Relaxed structures from a DFT study of these cases:
- a 2-atom Mn cluster on α-cristobalite SiO2(101) with 2.4 OSiMe3 and 2.4 OH per nm²
- a single Mn adatom on α-cristobalite SiO2(101) with 2.4 OSiMe3 and 2.4 OH per nm²
- a 3-atom Mn cluster on α-cristobalite SiO2(101) with 2.4 OSiMe3 and 2.4 OH per nm²
- a 4-atom Mn cluster on α-cristobalite SiO2(101) with 2.4 OSiMe3 and 2.4 OH per nm²
- a 5-atom Mn cluster on α-cristobalite SiO2(101) with 2.4 OSiMe3 and 2.4 OH per nm²
- a 6-atom Mn cluster on α-cristobalite SiO2(101) with 2.4 OSiMe3 and 2.4 OH per nm²

They can include metastable forms and reference structures, such as a clean host or a free molecule. Learned potentials proposed many of the starting structures, and made any amorphous part.

A slab (C12H48Mn6O64Si36, net moment 8 μB), relaxed in rev-vdW-DF2 with the first 40 atoms held:
166
Lattice="12.8567 0 0 -2.0524 12.6918 0 0 0 30.6" pbc="T T F"
H 7.08 2.814 2
H 3.353 5.987 2
H -0.375 9.16 2
H 8.755 12.333 2
H 1.73 0.184 2.474
H 10.859 3.357 2.474
H 7.132 6.53 2.474
H 3.405 9.703 2.474
O 5.86 1.102 3.332
O 2.133 4.275 3.332
O 11.262 7.448 3.332
O 7.535 10.621 3.332
Si 6.589 2.542 3.355
Si 2.862 5.715 3.355
Si -0.866 8.888 3.355
Si 8.264 12.061 3.355
Si 2.254 0.294 3.843
O 9.266 0.518 3.774
Si 11.383 3.467 3.843
O 5.539 3.691 3.774
Si 7.656 6.64 3.843
O 1.812 6.864 3.774
Si 3.929 9.813 3.843
O 10.942 10.037 3.774
O 0 2.816 3.898
O 9.129 5.989 3.898
O 5.402 9.162 3.898
O 1.675 12.335 3.898
Si 5.232 0.017 4.345
O 2.383 1.84 4.29
Si 1.505 3.19 4.345
O 11.512 5.013 4.29
Si 10.634 6.363 4.345
O 7.785 8.186 4.29
Si 6.907 9.536 4.345
O 4.058 11.358 4.29
O 7.806 2.577 4.414
O 4.078 5.75 4.414
O 0.351 8.923 4.414
O 9.48 12.096 4.414
Si 9.104 1.71 4.874
O 10.414 2.674 4.894
Si 5.371 4.888 4.865
O 6.694 5.833 4.894
Si 1.652 8.069 4.85
O 2.968 9.017 4.891
Si 10.775 11.234 4.862
O -0.765 12.186 4.891
O 7.02 10.158 5.841
O 5.332 0.632 5.855
O 1.459 3.791 5.879
O 10.708 6.975 5.859
O 1.42 7.483 6.338
O 10.514 10.619 6.339
O 8.894 1.105 6.369
O 5.073 4.321 6.358
O 2.018 11.425 7.147
O 9.519 5.06 7.216
O 5.846 8.215 7.177
Si 4.793 0.184 7.321
O 0.359 1.889 7.335
Si 10.193 6.542 7.333
Si 6.501 9.702 7.306
Si 1.026 3.367 7.399
O 7.245 3.738 7.685
O -0.167 10.034 7.737
O 3.696 1.271 7.819
Si 5.748 4.357 7.836
O 3.593 6.948 7.78
Si 2.097 7.562 7.808
Si -1.665 10.661 7.815
O 5.354 10.751 7.767
O 11.001 0.56 7.927
Si 9.494 1.147 7.886
O 9.05 7.57 7.854
O -0.065 4.39 8.075
Si 8.728 4.072 8.227
Si 5.097 7.293 8.299
Si 1.315 10.458 8.257
O 5.969 0.127 8.445
Si 12.52 0.881 8.427
O 9.531 2.692 8.428
O 2.32 3.436 8.381
O 5.88 5.869 8.436
O 11.382 6.555 8.442
O 2.177 9.081 8.399
O 7.692 9.74 8.412
O -1.543 12.176 8.382
O 1.172 6.645 8.764
O 10.306 9.745 8.816
O 8.564 0.237 8.855
Si 3.561 2.505 8.873
O 4.901 3.436 8.862
Si 8.963 8.834 8.889
Si 5.222 11.937 8.876
Si -0.161 5.749 8.958
O 8.597 4.83 9.715
O 1.307 11.179 9.723
H 8.422 5.794 9.752
O 5.125 8.023 9.755
H 4.959 8.985 9.82
H 0.91 12.065 9.809
O -0.21 1.473 9.925
H 0.096 8.67 10.021
O 3.324 1.884 10.341
O 5.098 11.191 10.315
H 11.883 1.903 10.416
O 8.787 8.231 10.379
O -0.236 5.569 10.615
H 2.721 5.896 10.732
H 5.348 0.901 10.996
H 2.792 7.646 10.957
H -1.312 8.322 11.032
C -0.217 8.405 11.036
H 7.814 11.195 10.978
H 9.583 11.01 11.102
H 1.466 4.042 11.281
H 7.054 1.284 11.363
C 2.407 6.714 11.395
Mn 8.92 3.95 11.539
Si 0.546 6.806 11.612
H 2.391 10.432 11.601
C 8.625 10.795 11.605
C 6.164 0.725 11.707
H 0.069 9.236 11.7
H 4.348 4.544 11.835
Si 3.155 2.389 11.942
Mn 11.475 4.186 11.906
H 6.041 8.465 11.927
Si 8.519 8.947 11.898
Si 4.571 11.628 11.87
H 0.698 2.591 11.981
C 1.541 3.292 12.077
H 5.535 3.26 12.12
Mn 10.197 2.245 12.158
C 3.218 10.421 12.323
C 4.521 3.597 12.37
H 2.901 6.572 12.368
H 3.636 9.402 12.368
H 7.036 7.095 12.452
C 6.924 8.192 12.515
H 8.632 11.348 12.555
H 2.094 0.313 12.705
H 5.894 1.15 12.683
H 3.856 0.15 12.903
C 3.015 0.847 12.991
H 10.783 9 13.01
H 1.466 3.795 13.052
H 10.027 7.371 13.07
C 9.835 8.459 13.127
H 6.647 12.323 13.072
C 5.875 11.548 13.2
H 6.353 10.571 13.319
H 2.818 10.651 13.323
H 4.499 3.827 13.449
Mn 9.839 4.693 13.435
C 0.198 6.572 13.431
H 6.745 8.436 13.573
H -0.861 6.633 13.707
Mn 8.432 2.718 13.79
H 0.608 5.643 13.848
H 0.728 7.416 13.915
H 2.912 1.128 14.051
H 9.451 8.67 14.139
H 5.351 11.776 14.145
Mn 11.293 2.878 14.252
